Simulation summary

rev-vdW-DF2 predicts that an interstitial nitrogen impurity just beneath the (111) face of copper (nitrogen overlayer of 9.9 atoms/nm² (5 per cell), most loosely bound atom at its most stable interstitial site 2.15–4.3 Å deep, others left adsorbed) (remark: the layer reconstructs the surface, and other reconstructions may be lower; metastable, as a structure with two adatoms bonded lies lower) has a vibrational frequency of N in the fixed host (lowest of three modes) of 498 cm⁻¹, a vibrational frequency of N in the fixed host (middle of three modes) of 503 cm⁻¹ and a vibrational frequency of N in the fixed host (highest of three modes) of 520 cm⁻¹.